Compound  Case  Theory  Remark  Ea of the reverse step, with the products adsorbed apart as the reference [eV]
CH3OH* + F* → CH3O* + HF* on Mo(110) (10.7 F/nm² precoverage)  surface cell area 1.12 nm²  optB88-vdW//rev-vdW-DF2  the same calculation in rev-vdW-DF2 missed its lab check on clean surfaces' barriers; an adsorbed state may be short-lived; the layer has a lower arrangement that the search missed  0.38
elementary step SiH4* → SiH3* + H* on the Si termination of tetragonal MoSi2(112) at 14.5 nm⁻² F precoverage  surface cell area 1.24 nm²  optB88-vdW//rev-vdW-DF2  the same calculation in rev-vdW-DF2 missed its lab check on clean surfaces' barriers; the surface itself rearranges; the layer rearranges into a higher form than its reference, and a lower one may exist; an adsorbed state may be short-lived; the layer has a lower arrangement that the search missed; the barrier may be too high, as the path starts above the reactants' lowest state; the saddle has no imaginary mode on a rigid slab; may include a further rebuilding of the surface  1.19